Computed values

wurtzite GaN (P63mc), vacancy of N next to interstitial H, charge +1, spin 1/2, about Cs symmetry, nucleus: Ga with 3 N at 1.91 to 1.95 Å, with the most spin, mean of 2 alike by r2SCAN on HSE06 geometries (remark: this charge is never the stable one; the isotropic part lacks core polarization; in a test radical the isotropic part was over 25% off the all-electron value) => A_iso(⁶⁹Ga) 813 MHz, anisotropic part (A∥ − a_iso)/2 of the ⁶⁹Ga hyperfine interaction 53.5 MHz